Crystal, Symmetry, System, Functional, Remark, Result
W vacancy near the interface of a-HfO2 on single-layer WSe2, -, "3.2 Å into monolayer WSe2 from interface 1, site bonded to 6 Se", HSE06+D3(BJ), one site in one model; the carrier is trapped on other atoms nearby; the defect moves or rebonds away from this site; this method missed its lab check, defect effective U parameter centered on charge state +1 0.47 eV; defect effective U parameter centered on charge state 0 -0.26 eV; defect effective U parameter centered on charge state -1 0.32 eV
aqueous Si-N acid hydrolysis of Si(NHSiH3)2(OH)-NHSiH3 (SiN cluster model) with H3O⁺, -, "3 additional explicit waters, etchant concentration 1 mol/L, associative mechanism, alternative to the lowest-energy path located", DLPNO-CCSD(T)/CBS//B3LYP-D4 plus ωB97M-V/SMD solvation, this method missed its lab check; ωB97M-V's Si-N barriers are far below those from measured etch rates, "free energy of activation ΔG_act (25 °C, max. rise from reactants or any prior minimum) 51.2 kJ/mol"
clean NiSi(010) surface (indexed in Pnma with b as the shortest axis), -, "C atom (bonded to 2 H, N and C; C-N 1.47 Å, C-C 1.52 Å; one of 2 alike) of intact adsorbed SiH2(NEt2)2, θ = 0.44 nm⁻²", r2SCAN ΔSCF on r2SCAN+rVV10 geometries, "not checked against measurements; the thin slab distorts; the surface is metastable, as it has a lower form; a charge-transfer final state, so the main line may lie higher", "core-level C 1s binding-energy shift (relative to C bonded to 2 H, N and C in gaseous SiH2(NEt2)2, after adding the adsorbate-free surface's work function) -0.27 eV; final-state (screening) part of the C 1s shift (relative to C bonded to 2 H, N and C in gaseous SiH2(NEt2)2, after adding the adsorbate-free surface's work function) -1.49 eV"
hexagonal La2O3, P-3m1, "Ge_La–Ge_La, defect charge -2, O site with CN = 4, host d(O–La) = 2.37–2.45 Å", r2SCAN, such values missed their lab check, initial-state ΔBE(O 1s) vs. defect-free crystal (single atom at r = 1.0 Å from defect center) 0.04 eV; initial-state ΔBE(O 1s) vs. defect-free crystal (single atom at r = 2.6 Å from defect center) -0.40 eV; initial-state ΔBE(O 1s) vs. defect-free crystal (single atom at r = 2.8 Å from defect center) 0.30 eV; initial-state ΔBE(O 1s) vs. defect-free crystal (single atom at r = 3.0 Å from defect center) 0.38 eV; initial-state ΔBE(O 1s) vs. defect-free crystal (single atom at r = 3.2 Å from defect center) -0.47 eV; initial-state ΔBE(O 1s) vs. defect-free crystal (single atom at r = 3.3 Å from defect center) -0.21 eV
gaseous SiHCl3, -, name: trichlorosilane (TCS), binary-encounter-Bethe (BEB) theory on G0W0 levels//ωB97X-D3(BJ), not checked against measurements, "k_ion (Maxwellian electrons, kBT = 2 eV) 1.7e-16 m³/s; k_ion (Maxwellian electrons, kBT = 3 eV) 1.9e-15 m³/s; k_ion (Maxwellian electrons, kBT = 5 eV) 1.5e-14 m³/s; k_ion (Maxwellian electrons, kBT = 10 eV) 8.8e-14 m³/s"
Co(CO)3* → Co(CO)2* + CO* on Si-terminated CoSi2(111), -, -, rev-vdW-DF2, "this method missed its lab check; the barrier may be far too high, as the top wasn't joined to the reactant; no saddle, as the path falls straight to the products", ΔE_max of the proposed path vs. adsorbed reactant 0.46 eV
the gas-phase protolysis Ir(EtCp)(CO)2 + HCl → IrCl(CO)2 + EtCpH, -, EtCpH: 1-ethylcyclopentadiene, r2SCAN-D4//ωB97X-D3(BJ), the same calculation in ωB97M-V missed its lab check on transition metals' reaction enthalpies, reaction enthalpy ΔHr (298 K) 85.2 kJ/mol
amorphous gallium-zinc oxide (1:2 Ga:Zn), -, "Ga atom (bonded to 5 O; 2.40 Å from the defect) at interstitial H (charge +1; as a hydroxyl; nearest metals Ga at 2.4 Å, Zn at 2.5 Å, Zn at 2.6 Å, Zn at 2.8 Å and Ga at 2.9 Å)", LAK on r2SCAN geometries, such values missed their lab check; a learned potential made the glass; includes a lasting rearrangement of the glass, ⁷¹Ga C_Q -12.7 MHz